First-principles data

Crystal	Symmetry	Theory	Intensity reflection coefficient at 450 nm [%]	Intensity reflection coefficient at 550 nm [%]	Intensity reflection coefficient at 633 nm [%]	Intensity reflection coefficient at 650 nm [%]
orthorhombic NiZr<sub>2</sub>Hf	Cmcm	r²SCAN	55	58	60	61